Formula, Case, Theory, Remark, Log10 of the vapor pressure in Pa (25 °C), Log10 of the vapor pressure in Pa (125 °C), Log10 of the vapor pressure in Pa (175 °C), Log10 of the vapor pressure in Pa (225 °C), Sublimation temperature at a vapor pressure of 1 Torr [K]
solid Ni(C4H11NO)(acac)2 (C4H11NO has SMILES CN(C)CCO), 2 formula units per primitive cell of the P-1 molecular crystal, rev-vdW-DF2, "this method missed its lab check on differences between like compounds; melting and decomposition are ignored; this method overstates metal-organics' vapor pressures, on average over tenfold; this functional's sublimation energies depend on the pseudopotentials", -6.3, 0.1, 2.3, 3.9, 445